First-principles data

compound; symmetry; theory; result
Na2CdS2; P3m1, #156; r2SCAN meta-GGA; formation energy -1.08 eV per atom
Ta2VCrCo2; C2/m, #12; DFT (PBEsol); average volume per atom 13.1 A^3/atom